Crystal  Symmetry  System  Functional  Result
antifluorite diberyllium carbide  -  +1.6% strain along [111], no Poisson relaxation  PET-OMAD-S+D3(BJ) (machine-learned potential)  E(ε) − E(0) 2.383 meV per atom; axial stress under uniaxial loading (tensile positive) 7.148 GPa
mercury difluoride (HgF<sub>2</sub>)  Fm-3m  under an applied pressure of 6 GPa  DFT-LDA  calculated band gap 0.63 eV
HfMoCP  P3m1  -  DFT (PBEsol)  elastic constant C<sub>13</sub> 131.0 GPa; elastic constant C<sub>33</sub> 513.7 GPa; elastic constant C<sub>44</sub> 122.8 GPa; Drude ħω_p (rms average over x, y and z) 3.198 eV; Drude plasma frequency for light polarized in the basal plane 3.806 eV; ħω_p,c 1.306 eV
BeCdSSe  P3m1  -2.25% biaxial strain in the (0001) plane  DFT (PBEsol)  elastic constant C<sub>13</sub> 46.06 GPa; elastic constant C<sub>33</sub> 175.3 GPa; elastic constant C<sub>44</sub> 23.13 GPa; E(ε) − E(0) 7.053 meV per atom; mean biaxial stress (tension positive) -2.548 GPa; Voigt-Reuss-Hill Poisson ratio ν<sub>VRH</sub> 0.325
NbTaMo<sub>2</sub>  Cmmm  -  r2SCAN meta-GGA  lowest zone-centre optic mode frequency (negative when imaginary) 91.28 cm⁻¹
InScN<sub>2</sub>  P3m1  -  DFT (PBE)  enthalpy of formation -0.95 eV atom⁻¹
CaC2-type lutetium dicarbide  -  -  vdW-DF-cx  density of states N(E) averaged over approximately E<sub>F</sub> ± 0.2 eV 0.230 states/eV per atom; average electron speed at the Fermi level 10.23 10⁵ m/s
CdHg<sub>3</sub>Te<sub>4</sub>  P-43m  -  PET-OMAD-S (machine-learned potential)  G<sub>H</sub> 9.81 GPa; Hill Young's modulus E<sub>H</sub> 27.10 GPa; maximum zone-centre vibrational frequency of the computational cell 142.4 cm⁻¹; ΔE<sub>mix</sub> vs. F-43m CdTe and F-43m HgTe 2.741 meV per atom; Voigt-Reuss-Hill Poisson ratio ν<sub>VRH</sub> 0.382; v<sub>L</sub> (polycrystal) 2.639 km s⁻¹